DFT results

Compound  Space group  Theory  Remark  Calculated band gap [eV]
strontium iron tungsten oxide (Sr2FeWO6)  P-1  HSE06  -  2.1
LaAu4As  F-43m  r2SCAN  -  0.0
orthorhombic RbClO4  -  HSE06  -  7.9
rubidium erbium sulfide (RbErS2)  R-3m  GW (G0W0@r²SCAN)  4f levels left out  4.1
AuCuSe3S  P2_1/m  HSE06  -  0.6
WRb2I2Cl4  I4/mmm  HSE06  -  1.4
rubidium silver zirconium bromide (RbAgZrBr6)  P-31c  HSE06  -  3.2
NaNbS6  Cc  HSE06  -  2.5